crystal & case & theory & remark & C_Q(¹⁷O) [MHz] \\
\hline
amorphous InGaZnO$_4$ generated with a cooling rate of 270 K/ps & O atom (bonded to 2 In and 2 Zn; 3.56 Å from the defect) at interstitial H (charge +1; as a hydroxyl; nearest metals Zn at 2.4 Å, Zn at 2.5 Å, Zn at 2.6 Å, Ga at 2.6 Å and In at 2.6 Å) & HSE06 on r²SCAN geometries & such values missed their lab check; a learned potential made the glass & 2.07 \\